Simulation summary

According to r2SCAN on HSE06 geometries, Mo on Si's site in 4H-SiC (P63mc) (4H polytype, charge -1, spin 3/2, on the quasi-cubic site of Si, about Cs symmetry, nucleus: Si with 4 C at 1.85 to 1.89 Å, 3.11 Å from the atom with the most spin, mean of 2 alike) has a ∫(ρ↑ − ρ↓) dV over the atom's Voronoi cell of 0.032 electrons.
According to PBEsol on HSE06 geometries, the (C_O–Lu_Hf) defect complex in baddeleyite-type hafnia (charge 0, spin 1/2, on the O site with 3 Hf at a mean 2.08 Å, about C1 symmetry, nucleus: Hf with 7 O at 2.05 to 2.22 Å, 3.07 Å from the atom with the most spin) has a ∫(ρ↑ − ρ↓) dV over the atom's Voronoi cell of 0.010 electrons.